{"compound": "rhombohedral BaBiO3", "method": "v2-sregTM", "calculated direct band gap [eV]": 1.409}
{"compound": "In2Al4PSb5", "space_group": "#8", "method": "hybrid DFT (HSE06)", "calculated direct band gap [eV]": 1.028}
{"compound": "In8N7Sb", "space_group": "P-4m2", "method": "HISS+SOC", "remark": "doubtful: the gap is so narrow that the bands may be crossed or inverted", "calculated direct band gap [eV]": 0.236}
{"compound": "chalcopyrite CuGaS2", "system": "-3.6% (110) biaxial strain", "method": "MS1", "calculated direct band gap [eV]": 1.357, "observed": "unstrained CuGaS2 (I-42d): band gap = 2.33 eV"}
{"compound": "ordered Cd0.2Hg0.6Zn0.2Se", "space_group": "#44", "method": "PBE0", "calculated direct band gap [eV]": 1.063}
{"compound": "Rb2Sn2O3", "space_group": "#166", "method": "DFT (LDA)", "calculated direct band gap [eV]": 0.953}
{"compound": "C5H4N2O3S2", "space_group": "#2", "system": "-3.6% (001) biaxial strain", "method": "HSE06+D3(BJ)", "calculated direct band gap [eV]": 3.187}
{"compound": "Pb4SnSe2Te3", "space_group": "#160", "system": "P = 1 GPa", "method": "TASK", "calculated direct band gap [eV]": 1.024}
{"compound": "BaSrO4", "space_group": "C2/m", "system": "at 16 GPa", "method": "GW (G₀W₀@HSE06)", "calculated direct band gap [eV]": 4.995, "median of the energy distribution of optical transitions [eV]": 13.22}
{"compound": "K3LuH2F4", "space_group": "C2/m", "system": "on the lattice of K3ScH2F4", "method": "B3PW91", "calculated direct band gap [eV]": 6.148}
{"compound": "CsHgAlF6", "space_group": "P312", "method": "SCAN0", "calculated direct band gap [eV]": 6.319}
{"compound": "K2ZnSnSe4", "space_group": "#121", "system": "lattice fixed to that of Tl2ZnSnSe4", "method": "DFT (PBEsol)", "calculated direct band gap [eV]": 1.885}
{"compound": "C6H6N2O5", "space_group": "#14", "system": "P = 4 GPa", "method": "TM", "calculated direct band gap [eV]": 2.592}
{"compound": "Cs2Ag3I2Br3", "space_group": "#12", "method": "DD-RSH-CAM", "calculated direct band gap [eV]": 4.856}
{"compound": "SnCdSe2", "space_group": "#156", "system": "lattice fixed to that of PbCdSe2", "method": "GW (G₀W₀@HSE06)", "calculated direct band gap [eV]": 1.549}
{"compound": "CaV2O6", "space_group": "#12", "system": "uniaxial [010] strain of -1.5%, laterally clamped", "method": "DFT (r2SCAN)", "calculated direct band gap [eV]": 3.191}
{"compound": "HgF", "space_group": "#139", "method": "GW (G₀W₀@r²SCAN)", "calculated direct band gap [eV]": 4.265}
{"compound": "KAlSe2", "space_group": "#140", "system": "-1.2% (001) biaxial strain", "method": "B3LYP", "calculated direct band gap [eV]": 4.446, "median of the energy distribution of optical transitions [eV]": 7.470}
{"compound": "MgHg2Te3", "space_group": "Imm2", "method": "HSEsol", "calculated direct band gap [eV]": 0.931}
{"compound": "Cs2InCl5", "space_group": "P4/mmm", "system": "-0.5% uniaxial strain along [100]", "method": "MN12-SX", "calculated direct band gap [eV]": 3.819}
{"compound": "Cd2Be3S3Se2", "space_group": "#44", "method": "evGW@r²SCAN", "calculated direct band gap [eV]": 3.279}
{"compound": "Ga7AlTe2Se6", "space_group": "P3m1", "system": "+2% uniaxial strain along [1-100]", "method": "MN12-SX", "calculated direct band gap [eV]": 1.482}
{"compound": "SnZn4Se5", "space_group": "#119", "method": "hybrid DFT (HSE06)", "calculated direct band gap [eV]": 1.710}
{"compound": "CdI2-type SiS2", "system": "[0001], [1-100] shear strain component = +2.25%", "method": "HSE06+D3", "calculated direct band gap [eV]": 2.881, "energy relative to the unstrained structure [meV atom⁻¹]": 0.169, "stress in shear [GPa]": 0.123}
{"compound": "Lu2Cu2SrPbSe6", "space_group": "#38", "method": "hybrid DFT (HSE06)", "calculated direct band gap [eV]": 2.324}
{"compound": "C14H14Cl2HgN2O", "space_group": "#2", "system": "P = 3 GPa", "method": "HSE06+D3", "calculated direct band gap [eV]": 2.985, "harmonic average of the effective mass of holes over crystal directions [m_0]": 3.406}
{"compound": "CaCdNb4O12", "space_group": "#12", "method": "r²SCAN0", "calculated direct band gap [eV]": 6.006}
{"compound": "Hf2TiS4Se2", "space_group": "#156", "method": "HSE06+D3", "calculated direct band gap [eV]": 0.749}
{"compound": "SiGeO4", "space_group": "I-4", "method": "SCAN0", "calculated direct band gap [eV]": 7.902}
{"compound": "Pb3ZnS2Te2", "space_group": "#156", "method": "GW (G₀W₀@HSE06)", "calculated direct band gap [eV]": 1.882}
{"compound": "BaCaPH", "space_group": "P63mc", "method": "LAK", "calculated direct band gap [eV]": 2.135}
{"compound": "21H-SiC", "space_group": "P3m1", "system": "-1.5% biaxial strain in the (0001) plane", "method": "AM05", "calculated direct band gap [eV]": 2.592, "observed": "unstrained SiC (cubic, F-43m): smallest direct gap = 6.0 eV (300 K)"}